We ran RPBE on interstitial B at the metastable form of the coincidence interface of Si-terminated NiSi2(111) with N-terminated TiN(111) (one solute atom per 0.88 nm², with TiN strained -2.8% and -2.8% to fit a 7:12 surface-cell match at 10.9° rotation) (remark: not checked against measurements; an idealized interface, with no sites tried inside the TiN; the clean interface may be only metastable) and found that its segregation energy from an interstitial site in bulk NiSi2 (negative if bound) (most stable site) is -3.09 eV.